Calculated properties

When holes in ZnInGaTeSe3 (P1) is calculated with r2SCAN + SOC, the maximum PF/τ at room temperature is 7.9 ×10¹⁰ W/(m K² s), the maximum PF/τ at 600 K is 23 ×10¹⁰ W/(m K² s) and the maximum PF/τ at 900 K is 37 ×10¹⁰ W/(m K² s).
We ran HSE06 + SOC on hole-type charge carriers in scheelite-type AgO4Tc (I41/a) and found that its maximum PF/τ at room temperature is 25 ×10¹⁰ W/(m K² s), its maximum PF/τ at 600 K is 26 ×10¹⁰ W/(m K² s) and its maximum PF/τ at 900 K is 26 ×10¹⁰ W/(m K² s).